DFT results

With r²SCAN, we obtain for a recoiling O atom in Si₂N₂O (single 13.1 eV recoil event, 200-atom sinoite supercell with a > b > c at 0 K, struck atom 2-fold coordinated by Si, momentum tilted approx. 3° from [0-10], at 100° to the direction of a bonded atom) (remark: not checked against measurements) a stored energy E_stored of the displacement damage after structural relaxation of 7.42 eV.
With r2SCAN molecular dynamics, we obtain for a recoiling O atom in SiO₂ (alpha-quartz phase, 2 bonds to Si, simulation cell of 180 atoms at 0 K, initial velocity roughly 3° from [0001] and 68° from head-on to a bonded neighbour, O atom 3.0 Å forward along that line and 1.2 Å off it) (remark: not checked against measurements) a total formation energy of the relaxed defects left by a recoil of 14.3 eV of 7.82 eV.
With r²SCAN, we obtain for a recoiling O atom in Al₂O₃ (corundum structure, PKA coordinated by 4 Al, 190-atom supercell at 0 K, recoil direction [0.96 -1 0.04 0.74], 29° from the direction to a bonded neighbor, impact parameter 0.8 Å with the O atom 2.6 Å ahead, single trajectory, PKA energy 46.9 eV) (remark: not checked against measurements) a stored energy E_stored of the displacement damage after structural relaxation of 11.25 eV.
With PBEsol on r2SCAN geometries, we obtain for a recoiling Mg atom in MgO in Fm-3m (184-atom simulation box at 0 K, one trajectory at recoil energy 97.2 eV, 6 bonded O neighbours, knock-on along [-0.1 0.11 -1] at 8° to the direction towards one of them, O atom 2.1 Å forward along the recoil axis and 0.3 Å off it) (remark: not checked against measurements) a stored energy E_stored of the displacement damage after structural relaxation of 9.31 eV.
With r²SCAN, we obtain for a recoiling N atom in Si₃N₄ (β-phase Si₃N₄, 20.6 eV primary knock-on atom from a site off the C_3 axes, 3-fold coordinated by Si, 182-atom simulation cell at 0 K, launched in the [-0.17 0.03 0.14 1] direction, 56° from head-on with a bonded neighbour, aimed to miss the Si atom 1.0 Å ahead by 1.4 Å, one run) (remark: not checked against measurements) a stored energy E_stored of the displacement damage after structural relaxation of 9.97 eV.
With HSE06 on r2SCAN geometries, we obtain for a recoiling C atom in C in Fd-3m (bonded to 4 C, 184-atom cell at 0 K, kicked about 3° off [-1-1-1], 69° from pointing at a bonded neighbour, on a line that passes 0.2 Å from the C atom 4.6 Å ahead, one trajectory after a recoil of 32.6 eV) (remark: not checked against measurements; run without spin, though a magnetic state lies lower) a stored energy E_stored of the displacement damage after structural relaxation of 18.96 eV.
Calculations on a recoiling As atom in GaAs in F-43m (PKA bonded to 4 Ga, 144-atom supercell, T = 0 K, recoil about 3° off [111] and 68° from the direction to a bonded neighbor, impact parameter 2.1 Å with the Ga atom 4.2 Å ahead) with r2SCAN molecular dynamics (remark: not checked against measurements) yield a total formation energy of the relaxed defects left by a recoil of 11.9 eV of 6.80 eV.
Calculations on a recoiling Ge atom in Ge in Fd-3m (PKA bonded to 4 Ge, 144-atom supercell, T = 0 K, recoil about 3° off [100] and 52° from the direction to a bonded neighbor, impact parameter 1.9 Å with the Ge atom 1.5 Å ahead) with r2SCAN molecular dynamics (remark: not checked against measurements) yield a total formation energy of the relaxed defects left by a recoil of 17.2 eV of 6.23 eV.
Calculations on a recoiling Si atom in SiC in P6₃mc (polytype 4H, PKA site: one of the inequivalent sites, coordination: 4 C, cell: 192 atoms, 0 K, recoil angle: ~3° to [10-10] and 17° to a bonded neighbor's direction, impact parameter: 0.5 Å to C at 1.8 Å along the recoil axis, recoil energy: 24.8 eV, one trajectory) with RPBE on r2SCAN geometries (remark: not checked against measurements) yield a stored energy E_stored of the displacement damage after structural relaxation of 5.96 eV.
With HSE06 on r2SCAN geometries, we obtain for a recoiling Ge atom in SiGe in F-43m (bonded to 4 Si, 144-atom cell at 0 K, kicked along [0.75 0.4 1], 54° from pointing at a bonded neighbour, on a line that passes 1.3 Å from the Ge atom 3.7 Å ahead, one trajectory after a recoil of 24.8 eV) (remark: not checked against measurements; may depend on the cell's size, as an interstitial ended nearer an image of its vacancy) a stored energy E_stored of the displacement damage after structural relaxation of 6.90 eV.
With PBEsol on r2SCAN geometries, we obtain for a recoiling O atom in HfO₂ (monoclinic baddeleyite structure, axes a < b < c, β = 99°, bonded to 3 Hf, 192-atom cell at 0 K, kicked about 3° off the line of one of its bonds, away from that neighbour, 33° from pointing at a bonded neighbour, 112° from the c axis, on a line that passes 1.0 Å from the O atom 2.3 Å ahead, one trajectory after a recoil of 29.7 eV) (remark: not checked against measurements) a stored energy E_stored of the displacement damage after structural relaxation of 4.64 eV.
With PBEsol on r2SCAN geometries, we obtain for a recoiling Al atom in AlN in P63mc (wurtzite structure, bonded to 4 N, 192-atom cell at 0 K, kicked along [-0.51 0.89 -0.38 -1], 42° from pointing at a bonded neighbour, on a line that passes 0.5 Å from the N atom 4.3 Å ahead, one trajectory after a recoil of 51.4 eV) (remark: not checked against measurements) a stored energy E_stored of the displacement damage after structural relaxation of 11.07 eV.